Calculated properties

[PBE+U] K2FeAlF7 (Imma): largest spin moment on one atom = 3.790 μB
[GGA-PBE] Ta3Mn5B2 (P4/mbm): largest spin moment on one atom = 0.920 μB
[GGA-PBE] Sc2Ni17C3 (R-3m): largest spin moment on one atom = 0.000 μB
[PBE+U] LiPtNiF6 (P4_2nm): largest spin moment on one atom = 1.830 μB